Computed values

Compound, Case, Functional, Remark, Result
"SiO₂ (amorphous, Si-CH₃ surface density 4.1/nm²)", "reaction HfCl4 → HfCl3* + Cl*, 1.45 nm² cell", optB88-vdW//r2SCAN+rVV10, r2SCAN+rVV10 missed its lab check on barriers; an unconfirmed saddle; may include the release of crowding strain; one patch of a glass that a learned potential made; the slab may have a lower form, reaction barrier from the adsorbed state 1.84 eV; transition-state energy referenced to the reactants at infinite separation 0.85 eV
otherwise H-terminated Si(001)-(2×1), "reaction Ge2H6(g) → Ge2H5* + H* (dissociative adsorption) at the two atoms of one dimer (bare Si and bare Si), 2.36 nm² cell", HSE06-D3(BJ)//r2SCAN+rVV10, r2SCAN+rVV10 missed its lab check on barriers, "energy barrier measured from the adsorbed state 0.23 eV; apparent barrier referenced to separated reactants -0.44 eV; activation energy for the back reaction 2.40 eV; overall barrier height, largest energy difference between any state and a later, higher one 0.23 eV"